DFT results

[harmonic transition-state theory on optB88-vdW//rev-vdW-DF2] the reaction Ru(cymene)(chd)* → Ru(cyclo[C(CH(CH2)(CH3))CHCHC(CH3)CHCH])(chd)* + H* on Ru(10-15) precovered with 0.6 cymene per nm², 1.69 nm² cell, chd: 1,3-cyclohexadiene, cymene: p-cymene (remark: the same calculation in rev-vdW-DF2 missed its lab check on clean surfaces' barriers; the search may have missed a lower arrangement of the layer; may be too fast, as any rise to the separated fragments isn't counted): common logarithm of the reaction probability per surface collision from the gas phase at 300 °C, layer blocking not included = 0.0
[harmonic transition-state theory on RPBE//rev-vdW-DF2] *HCHO → *CH2 + *O on Mo(110) predosed with oxygen to 10.7 atoms nm⁻², periodic surface cell of 1.12 square nanometres (remark: the layer has a lower arrangement that the search missed; any barrier to entering the layer is left out): common logarithm of the reaction probability per surface collision from the gas phase at 300 °C, layer blocking not included = -3.0
[harmonic transition-state theory on RPBE//rev-vdW-DF2] the reaction Rh(C2H4)2(acac)* → Rh(C2H4)2* + acac* on Rh(111) precovered with 10.2 Si per nm², 1.57 nm² cell, acac: acetylacetonate (remark: the saddle has no imaginary mode on a rigid slab; the surface itself rearranges; may be too fast, as any rise to the separated fragments isn't counted): log10 γ at 300 °C, γ = reaction probability per gas-surface collision = 0.0
[harmonic transition-state theory on r2SCAN+rVV10//rev-vdW-DF2] reaction N2H4* → 2 NH2* on Ir(111) precovered with 1.9 hfac per nm², 1.61 nm² cell, hfac: hexafluoroacetylacetonate (remark: the same calculation in rev-vdW-DF2 missed its lab check on clean surfaces' barriers; the barrier may be too low, as DFT didn't follow the whole path; any barrier to entering the layer is left out): common logarithm of the reaction probability per surface collision from the gas phase at 300 °C, layer blocking not included = 0.0